Computed values

[PBEsol+SOC] ZrPtRuZn (space group F4̄3m, no. 216): density of states within about 0.2 eV of the Fermi level = 0.162 states/eV per atom
[LDA] Bi₄Al₃N₇ (space group R3m, no. 160): density of states within about 0.4 eV of the Fermi level = 0.260 states/eV per atom
[EAM (force field)] Ti₂CuAl₃ (space group R3̄m, no. 166) (remark: doubtful: it relaxed to a cell whose proportions differ from the given one's by over 8%): elastic constant C44 = 25.97 GPa, Poisson's ratio (Hill average) = 0.337, longitudinal speed of sound in a polycrystal = 4.952 km/s, transverse speed of sound in a polycrystal = 2.456 km/s, elastic Debye temperature = 324.6 K
[PET-MAD-S 1.6 (machine-learned potential)] In₅Al₂As₄P₃ (space group R3m, no. 160), applied [11̄00]–[0001] shear of +4.5%: energy relative to the unstrained cell = 4.711 meV/atom, shear stress = 1.286 GPa